DFT results

Task: estimate the r²SCAN result for Mo5Ta (P2/m) (+2% uniaxial strain along [100], other dimensions held).
Answer: lowest zone-center optical phonon frequency (negative if imaginary) 157.0 cm^-1

Task: estimate the HSE result for HfPbSe3 (P-1).
Answer: theoretical VBM–CBM gap 0.97 eV

Q: What does HSE give for Al2GaAs2Sb (Imm2) (+1.2% biaxial strain in the (010) plane)?
A: The theoretical direct band gap is 1.792 eV.

Task: estimate the r²SCANh result for HfHgAg2STe3 (Cm).
Answer: theoretical direct band gap 1.384 eV

Task: estimate the WC result for V2NbTaO10 (Amm2).
Answer: E_f -2.60 eV atom⁻¹

Task: estimate the PBEsol+DMFT result for 2H-MoTe2 (P63/mmc) (-1% uniaxial strain along [0001]).
Answer: largest long-lived d-shell local moment in the paramagnetic state 0.043 μ_B and maximum instantaneous local moment of a d shell 1.787 μ_B

Q: What does DFT-LDA give for TaAu3S4 (P-43m)?
A: The directional harmonic mean hole mass ⟨1/mh*⟩⁻¹ is 0.467 m0, the Hill shear modulus is 21.42 GPa, the isotropic Young's modulus in the Voigt–Reuss–Hill (VRH) scheme is 55.50 GPa, the second-order elastic constant C11 is 92.17 GPa and the second-order elastic constant C12 is 21.70 GPa.

Task: estimate the GGA-PBEsol result for Ge2ClF5 (I4mm).
Answer: mean atomic volume 18.2 Å³/atom

Q: What does r²SCAN give for CoSnCl4F2 (P-1)?
A: The E_f is -1.50 eV atom⁻¹.

Q: What does SCAN+rVV10 give for TiGeO4 (Cmmm) (at 10 GPa)?
A: The theoretical direct band gap is 1.760 eV.

Task: estimate the GGA-PBEsol result for GaLaSe2 (Pmn21).
Answer: lowest zone-center optical phonon frequency (negative if imaginary) 53.83 cm^-1, relative permittivity εr (electronic contribution, averaged over directions) 12.81 and directionally averaged long-wavelength refractive index 3.579

Task: estimate the AM05 result for GaAgMg2Te4 (I-42m) (+1.5% uniaxial strain along [001]).
Answer: theoretical VBM–CBM gap 1.24 eV

Q: What does GGA-PBEsol give for Zn2LiNi2Ca (P-3m1)?
A: The N(E) within ~0.2 eV of EF is 0.472 states/eV per atom.

Task: estimate the PET-OMAD-S (machine-learned potential) result for Cu3AuN (Pm-3m).
Answer: isotropic aggregate VP 4.548 km/s, transverse elastic wave velocity in the polycrystal 2.153 km/s and Debye temperature from elastic wave velocities 318.0 K

Task: estimate the MS-PBEl result for TiAuIn2 (P4/mmm).
Answer: N(E) within ~0.2 eV of EF 0.555 states/eV per atom and ⟨vF⟩ 4.496 10⁵ m/s

Q: What does PET-MAD-S 1.6 (machine-learned potential) give for Cd5Mg2STe6 (R3m) (+1.2% biaxial strain in the (0001) plane)?
A: The E(ε) − E(0) is 2.103 meV per atom and the mean in-plane stress (negative in compression) is 0.808 GPa.

Q: What does PBE0 give for Sn5C3 (I-42m)?
A: The theoretical direct band gap is 0.401 eV.

Task: estimate the r²SCAN+D3(BJ)-ATM result for Zn3CdO2Se2 (C2).
Answer: directional harmonic mean hole mass ⟨1/mh*⟩⁻¹ 1.901 m0

Q: What does r²SCAN+D3(BJ) give for WTiS2Te2 (P3m1)?
A: The lowest zone-center optical phonon frequency (negative if imaginary) is 23.61 cm^-1.

Q: What does HISS give for Au2AgNaSe2 (C2/m)?
A: The theoretical VBM–CBM gap is 2.17 eV.

Q: What does HSE give for NiTiSi4 (R-3m) (-0.75% uniaxial strain along [11-20])?
A: The N(E) within ~0.2 eV of EF is 0.262 states/eV per atom, the E(ε) − E(0) is 0.382 meV per atom and the uniaxial stress σ (positive in tension) is -1.169 GPa.

Task: estimate the r²SCAN result for BiSbSiO5 (Cm).
Answer: electron effective mass 0.42 m0

Task: estimate the HSE06+D3(BJ) result for Sn3S2Se4 (P3m1) (+1% uniaxial strain along [0001], other dimensions held).
Answer: theoretical direct band gap 1.717 eV, E(ε) − E(0) 0.286 meV per atom and uniaxial stress σ (positive in tension) 0.360 GPa

Task: estimate the DFT-LDA result for Zn4HgCdSe6 (P3m1) (remark: doubtful: it includes the strain energy of another functional's geometry).
Answer: E_f -0.52 eV atom⁻¹